| crystal | symmetry | system | method | result |
|---|---|---|---|---|
| Zr$_{4}$Ti$_{2}$O$_{3}$ | C2/m | - | r²SCAN | electronic density of states near the Fermi level (within about 0.4 eV) 0.344 states/eV per atom; highest Gamma-point phonon wavenumber of the calculated cell 454.1 cm⁻¹; mixing enthalpy with respect to P-3m1 Ti$_{2}$O and P-3m1 Zr$_{2}$O 60.85 meV/atom |
| ZrNbMoN$_{3}$ | P-3m1 | - | r²SCAN | electronic density of states near the Fermi level (within about 0.4 eV) 0.397 states/eV per atom |
| NbV2Al3 | C2/m | - | optB88-vdW | electronic density of states near the Fermi level (within about 0.4 eV) 0.707 states/eV per atom |
| α-tin | Fd-3m | - | AM05+SOC | electronic density of states near the Fermi level (within about 0.4 eV) 0.087 states/eV per atom |
| Ti$_{6}$Ru$_{2}$ZnCd$_{3}$ | I4mm | - | PBEsol | electronic density of states near the Fermi level (within about 0.4 eV) 0.880 states/eV per atom; Hill shear modulus 52.40 GPa; Young's modulus E in the Hill approximation 139.3 GPa; highest Gamma-point phonon wavenumber of the calculated cell 295.5 cm⁻¹; mixing enthalpy with respect to P4/mmm Ti$_{3}$RuZn$_{2}$ and P4/mmm Ti$_{3}$RuCd$_{2}$ 16.68 meV/atom; Poisson's ratio (Voigt–Reuss–Hill average) 0.329 |
| HfSn$_{2}$ | I4/mcm | - | r2SCAN+D3(BJ)-ATM | electronic density of states near the Fermi level (within about 0.4 eV) 0.472 states/eV per atom |
| CrPtPdCu | F222 | - | optPBE-vdW | electronic density of states near the Fermi level (within about 0.4 eV) 0.809 states/eV per atom; spin polarisation in the vicinity of the Fermi level 52.68 %; largest on-site spin moment 2.697 Bohr magnetons |
| rutile-type ruthenium(IV) oxide | - | - | HSE06 | electronic density of states near the Fermi level (within about 0.4 eV) 0.226 states/eV per atom |
| ZrPtPdIn | Imm2 | - | LDA | electronic density of states near the Fermi level (within about 0.4 eV) 0.585 states/eV per atom |
| Ta$_{3}$AlC$_{2}$ MAX phase | - | uniaxial ε_[0001] = +1.5%, ε$_{⊥}$ = 0 | optB88-vdW | electronic density of states near the Fermi level (within about 0.4 eV) 0.193 states/eV per atom |
| FeIr$_{3}$ | P4/mmm | (001) plane strained biaxially by +0.75% | vdW-DF-C09 | electronic density of states near the Fermi level (within about 0.4 eV) 1.084 states/eV per atom; largest on-site spin moment 2.292 Bohr magnetons |
| Sc$_{4}$AsS$_{3}$ | I4/mmm | - | PBEsol | electronic density of states near the Fermi level (within about 0.4 eV) 0.458 states/eV per atom; Hill shear modulus 60.68 GPa; Young's modulus E in the Hill approximation 152.6 GPa; elastic stiffness constant C$_{11}$ 252.8 GPa; elastic stiffness constant C$_{12}$ 30.05 GPa; elastic stiffness constant C$_{13}$ 30.34 GPa |
| Y$_{2}$ZnAl | Immm | - | PBEsol | electronic density of states near the Fermi level (within about 0.4 eV) 0.651 states/eV per atom |
| CrTiHfN$_{3}$ | Imm2 | - | BEEF-vdW | electronic density of states near the Fermi level (within about 0.4 eV) 0.387 states/eV per atom; spin polarisation in the vicinity of the Fermi level -13.67 %; largest on-site spin moment 2.435 Bohr magnetons |
| WAl5 | R-3c | - | r2SCAN+SOC | electronic density of states near the Fermi level (within about 0.4 eV) 0.257 states/eV per atom |
| TiRhAg$_{2}$Al$_{8}$ | P422 | - | PBEsol | electronic density of states near the Fermi level (within about 0.4 eV) 0.447 states/eV per atom |
| InGa5N5Sb | P3m1 | - | LDA | electronic density of states near the Fermi level (within about 0.4 eV) 0.129 states/eV per atom |
| Sr2Pt3Zn | R-3m | - | revTPSS | electronic density of states near the Fermi level (within about 0.4 eV) 0.347 states/eV per atom |
| ordered W$_{0.8}$Mo$_{0.2}$ | P-1 | - | HSE06 | electronic density of states near the Fermi level (within about 0.4 eV) 0.354 states/eV per atom |
| Zr$_{3}$TiSe$_{2}$Te$_{6}$ | P2/m | (001) plane strained biaxially by +2% | rVV10 | electronic density of states near the Fermi level (within about 0.4 eV) 0.398 states/eV per atom; E$_{strained}$ − E$_{unstrained}$ 4.540 meV/atom; average in-plane stress (tensile positive) 1.216 GPa |
| Lu$_{3}$S$_{4}$ | C2/m | - | r2SCAN+SOC | electronic density of states near the Fermi level (within about 0.4 eV) 0.228 states/eV per atom |
| TiMo$_{3}$S$_{6}$Te$_{2}$ | P3m1 | (0001) plane strained biaxially by -1.5% | HSE06+D3(BJ) | electronic density of states near the Fermi level (within about 0.4 eV) 0.096 states/eV per atom; E$_{strained}$ − E$_{unstrained}$ 7.077 meV/atom; average in-plane stress (tensile positive) -4.218 GPa |
| TiMoGeC$_{3}$ | P3m1 | (0001) in-plane biaxial strain of +1.6%, no out-of-plane cell relaxation | OFR2 | electronic density of states near the Fermi level (within about 0.4 eV) 0.196 states/eV per atom |
| Co$_{4}$Al$_{5}$Si$_{3}$ | P-43m | - | LDA | electronic density of states near the Fermi level (within about 0.4 eV) 0.616 states/eV per atom; mixing enthalpy with respect to Fm-3m CoSi$_{2}$ and Fm-3m CoAl$_{2}$ -22.61 meV/atom |
| V$_{2}$Pd$_{8}$NiRu | C2/m | uniaxially strained by +2.4% along [010] | HSE06 | electronic density of states near the Fermi level (within about 0.4 eV) 0.696 states/eV per atom; E$_{strained}$ − E$_{unstrained}$ 3.505 meV/atom; stress along the uniaxial loading direction (positive for tension) 3.079 GPa |
| La2YFe3Si6 | C2/m | +2.25% shear strain between [100] and [010] | LDA | electronic density of states near the Fermi level (within about 0.4 eV) 0.751 states/eV per atom |
| LaSi$_{3}$Ge$_{2}$ | Imm2 | - | vdW-DF-cx | electronic density of states near the Fermi level (within about 0.4 eV) 0.447 states/eV per atom |
| CuAl2Ga3O8 | R3m | - | PBEsol | electronic density of states near the Fermi level (within about 0.4 eV) 0.439 states/eV per atom; Hill shear modulus 73.73 GPa; Young's modulus E in the Hill approximation 195.5 GPa; highest Gamma-point phonon wavenumber of the calculated cell 711.3 cm⁻¹; mixing enthalpy with respect to F-43m CuGa$_{5}$O$_{8}$ and F-43m CuAl$_{5}$O$_{8}$ 33.55 meV/atom; Poisson's ratio (Voigt–Reuss–Hill average) 0.326 |
| LaY3Co4 | Imm2 | - | r²SCAN | electronic density of states near the Fermi level (within about 0.4 eV) 0.555 states/eV per atom; spin polarisation in the vicinity of the Fermi level 5.44 %; highest Gamma-point phonon wavenumber of the calculated cell 331.5 cm⁻¹; largest on-site spin moment 1.263 Bohr magnetons; mixing enthalpy with respect to P63/mmc LaCo and P63/mmc YCo 5.446 meV/atom |
| ScSnO$_{2}$ | C2/m | - | optPBE-vdW | electronic density of states near the Fermi level (within about 0.4 eV) 0.120 states/eV per atom |
| ordered Mg$_{0.5}$Zn$_{1.5}$Pt | Cmmm | - | PBEsol | electronic density of states near the Fermi level (within about 0.4 eV) 0.324 states/eV per atom |
| CaYAu$_{2}$Zn$_{2}$ | C2/m | - | AM05 | electronic density of states near the Fermi level (within about 0.4 eV) 0.615 states/eV per atom |